Calculated properties

A-lanthanum sesquioxide, (F_{O}–Zr_{La}) defect complex, charge +1, spin 1/2, on the O site with 6 La at a mean 2.73 Å, about C1 symmetry, nucleus: F with 5 La at 2.62 to 2.92 Å and 2 O at 2.95 to 3.00 Å, part of the defect, 3.32 Å from the atom with the most spin by PBEsol on HSE06 geometries → atomic spin population (Voronoi partitioning) 0.004 electrons
hafnium zirconate (Pc), (C_{O}–Ti_{Hf}) defect complex, polar orthorhombic phase, Hf and Zr in alternate (001) planes, charge +1, spin 1/2, on the O site with 2 Hf and 1 Zr at a mean 2.11 Å, about C1 symmetry, nucleus: Zr with 6 O at 2.03 to 2.28 Å and 1 C at 2.59 Å, 2.59 Å from the atom with the most spin by r2SCAN on HSE06 geometries (remark: this charge is never the stable one) → atomic spin population (Voronoi partitioning) 0.087 electrons
4H-SiC (P63mc), Sc on Si's site next to Sc on Si's site, 4H polytype, charge -1, spin 1/2, on the quasi-cubic site of Si and the quasi-cubic site of Si, about C1 symmetry, nucleus: Sc with 4 C at 2.09 to 2.13 Å, part of the defect, 2.12 Å from the atom with the most spin by r2SCAN on HSE06 geometries → atomic spin population (Voronoi partitioning) 0.041 electrons
carbon (Fd-3m), Ni_{C}, charge -2, spin 1, about C3v symmetry, nucleus: Ni with 4 C at 1.77 to 1.78 Å, part of the defect and with the most spin by DD-PBE0 on HSE06 geometries → atomic spin population (Voronoi partitioning) 1.122 electrons